DFT results

one H sitting in an O vacancy of amorphous In-Si oxide having In:Si = 14:1; r²SCAN (remark: a learned potential made the glass; not checked against measurements; only 6 of 12 sites gave a value); σ over sites of the H insertion energy per atom, from H2 gas into the vacancy, empty charge state 0, filled charge state +1, EF = CBM: 0.24 eV